cubic ZrN (Fm$\bar{3}$m), in compression along [111], other stresses relaxed by r2SCAN → shortest Zr–N bond length at peak stress among bonds present in the unstrained crystal 2.28 Å, maximum Zr–N bond length at peak stress (bonds as defined in the unstrained crystal) 2.28 Å